{"formula": "Ba2Sr2Ag4SbAs3", "sg": "Cm", "xc": "DFT-r2SCAN", "formation energy [eV/atom]": -0.92}
{"formula": "Cs2LiInCl6", "sg": "P-3m1", "xc": "PET-OMat-S (machine-learned potential)", "formation energy [eV/atom]": -1.84}
{"formula": "Cd5SSeTe3", "sg": "R3m", "xc": "DFT (LDA)", "remark": "doubtful: it includes the strain energy of another functional's geometry", "formation energy [eV/atom]": -0.40}
{"formula": "HfZrCu", "sg": "P4/mmm", "xc": "PET-OMat-S (machine-learned potential)", "formation energy [eV/atom]": -0.15}